Simulation summary

formula & functional & remark & thermochemical onset at 0 K [eV] \\
\hline
the gas-phase dissociative ionization e⁻ + Si(SiCl3)Cl2 → Si(SiCl3)Cl + Cl⁺ + 2 e⁻ & B2GP-PLYP-D3(BJ)//ωB97X-D3(BJ) & not checked against measurements & 16.34 \\